Calculated properties

DFT-PBEsol gives Al$_{6}$In$_{2}$N$_{4}$Sb$_{3}$As (Cm) a ⟨d$_{NN}$⟩ (In site, 2-fold coordination) of 2.598 Å.